Simulation summary

According to r2SCAN+rVV10, Sr2LaIn2Sb4 [C2/m] has a modulus of rigidity (G) of 8.8 GPa, a Young's modulus of 24.2 GPa, a Poisson's ratio of 0.38, a density of 5.83 g/cm^3, a bulk modulus B of 33.8 GPa and a universal anisotropic index of 12.
At the r2SCAN meta-GGA level, Y5As4S [Immm] shows a modulus of rigidity (G) of 59.0 GPa, a Young's modulus of 143 GPa, a Poisson's ratio of 0.22, a density of 5.37 g/cm^3, a bulk modulus B of 84.3 GPa and a universal anisotropic index of 0.47.
At the r2SCAN meta-GGA level, BaMg5Si3 [Cmcm] shows a modulus of rigidity (G) of 34.8 GPa, a Young's modulus of 84.8 GPa, a Poisson's ratio of 0.22, a density of 2.73 g/cm^3, a bulk modulus B of 50.0 GPa and a universal anisotropic index of 0.83.
According to r2SCAN meta-GGA, VIr3 [Pm-3m] has a modulus of rigidity (G) of 234 GPa, a Young's modulus of 574 GPa, a Poisson's ratio of 0.23, a density of 18.9 g/cm^3, a bulk modulus B of 349 GPa and a universal anisotropic index of 0.29.